- amorphous InGaZnO4 of low density (5.53 g/cm³), O atom (neighbours Zn at 1.88 Å (which has 4 O), In at 2.06 Å (5 O), In at 2.13 Å (6 O); 3.4 Å from the defect) at an O vacancy (charge +1; the missing O was bonded to 2 In and 1 Ga; nearest metals Ga at 1.3 Å, In at 1.9 Å, In at 2.7 Å, Ga at 3.3 Å and Zn at 3.6 Å): r2SCAN (remark: not checked against measurements; a learned potential made the glass; this form is never the stable one in HSE06) isotropic ¹⁷O hyperfine coupling -30.3 MHz, principal ¹⁷O hyperfine value (smallest in size) -20.4 MHz, principal ¹⁷O hyperfine value (middle in size) -20.5 MHz, principal ¹⁷O hyperfine value (largest in size) -49.9 MHz